First-principles data

AlPb2S5Sn [Cmc2_1] by r²SCAN → volume 24 Å³/atom
CaPd6Y [P4/mmm] by r²SCAN → ε′(633 nm) 6.0, dielectric loss factor ε″ at 633 nm wavelength 14